Calculated properties

formula; space group; case; theory; remark; mode I Griffith fracture toughness [MPa m^0.5]
hafnium carbide; Fm-3m, cubic; brittle cleavage parallel to the (111) crystallographic plane; DFT-r2SCAN; "this method missed its lab check; r2SCAN probably overstates the clean faces' magnetism; may depend on the slab's thickness; leaves out plastic flow and lattice trapping"; 1.80